DFT results

According to r2SCAN meta-GGA, MnFe2Pd3Ni3 (R32) has a calculated E_gap of 0.0 eV.

According to r²SCAN-L, SrRh2(10-10) surface (#194) (14.0 Å film) has a WF of 2.5 eV.

At the DFT (PBEsol) level, a (001) film of Au2Ga5 (about 10 Å thick (on the ordered crystal's own axes), with Ag for the outermost Au) shows a density of states N(E) averaged over approximately EF ± 0.2 eV of 0.356 states/eV per atom.

According to r2SCAN meta-GGA, a neutral Pt vacancy in RuPt (P4/nmm) (36-atom cell, Ru-rich) (remark: doubtful) has a formation enthalpy of 1.5 eV.

At the HSE12 level, LaB2C6 (P6/mmm) shows a calculated E_gap of 0.0 eV.

According to EAM (force field), PtPd5(100) surface (#12) (4.5 Å film) has a surface energy per unit area of 1.6 J/m².

At the rVV10 level, ScBi2SbTe6 (#6) shows a formation enthalpy of -0.4 eV atom⁻¹.

At the HSE06 hybrid DFT level, Sr2IrAuIn4(010) surface (#38) (4.5 Å film) (remark: doubtful) shows a density of states N(E) averaged over approximately EF ± 0.2 eV of 0.425 states/eV per atom.

At the r2SCAN meta-GGA level, Ta3Mo3C4(110) surface (#99) (4.4 Å film) shows a surface energy per unit area of 1.8 J/m².

At the DFT (PBEsol) level, the (110) surface of Zr2Ta2Rh (I4/mmm) (7.0 Å film) shows a WF of 4.3 eV.

At the r²SCAN+D3(BJ) level, Hf3TiS2Se4Te2 (#8) shows a density of states N(E) averaged over approximately EF ± 0.4 eV of 0.206 states/eV per atom and a ΔE_mix vs. Pm Hf2SSe2Te and Pm Ti2SSe2Te of 17.01 meV per atom.

According to HSE06+SOC, ScAl2N3 (P3m1) has a calculated largest eigenvalue gap in the neighborhood of the Fermi level of 4.277 eV and a calculated highest occupied to lowest unoccupied eigenvalue gap of 4.277 eV.

At the PET-OMat-S (machine-learned potential) level, Cd5STeSe3 (#6) shows a bulk modulus K of 43 GPa.

According to DFT (PBEsol), neutral interstitial Sr in Sr2Cu6As5 (#139) (26-atom cell) has a density of states N(E) averaged over approximately EF ± 0.4 eV of 0.255 states/eV per atom.

At the DSH level, the neutral Cu vacancy in KCu2BiCl6 (#2) (30-atom cell) (remark: doubtful) shows a calculated largest eigenvalue gap in the neighborhood of the Fermi level of 4.114 eV.

At the DFT (PBEsol) level, Ru replacing Sc in wolframite-type ScTaO4 (#13) (1 in 4) shows a net spin magnetic moment per cell of 1 μB and a largest atomic spin magnetic moment of 0.645 μB.

According to MACE-MPA-0+D3(BJ) (machine-learned potential), Y4ScAlO9 (P21/c) has a formation enthalpy of -3.6 eV atom⁻¹.

At the HSE06 hybrid DFT level, Ru4PdSi5(110) surface (#123) (8.3 Å film) (remark: doubtful: it includes the strain energy of another functional's geometry) shows a surface energy per unit area of 1.5 J/m².

According to HSE06 hybrid DFT, Hf3Zr2ScCoBi2 (#40) has a formation enthalpy of -0.3 eV atom⁻¹.

At the DFT (PBEsol) level, TaNb2Ru3GeSi2 (#38) (remark: doubtful: the cell and its end members may not have kept one structure) shows a ΔE_mix vs. P-62m Ta3Ru3GeSi2 and P-62m Nb3Ru3GeSi2 of -1.150 meV per atom.

At the r2SCAN meta-GGA level, S replacing P (site 4 of 4) in Ge4RuP4 (#1) (1 in 16) shows an a-axis length of 5.096 angstrom, a unit-cell parameter b of 5.786 angstrom, a cell parameter along the c axis of 6.355 angstrom, a mean distance between the dopant and its 4 nearest neighbours of 2.449 angstrom and a volumetric strain based on volume per atom of 0.669 %.

At the HSE06 hybrid DFT level, SrScP(100) surface (#129) (16.6 Å film) shows a WF of 3.1 eV.

At the r2SCAN meta-GGA level, CaMgTeSO8 (#156) shows a calculated density of 3.501 g/cm^3, a mean nearest-neighbour (NN) spacing of 1.735 angstrom, an a-axis length of 5.429 angstrom, a cell parameter along the c axis of 6.541 angstrom, a mean S–neighbor distance (4 nearest neighbors) of 1.484 angstrom and a mean Te–neighbor distance (4 nearest neighbors) of 1.796 angstrom.

At the DFT (PBEsol) level, the neutral Au vacancy in CaAuCuGe2 (#119) (25-atom cell) shows a density of states N(E) averaged over approximately EF ± 0.4 eV of 0.385 states/eV per atom.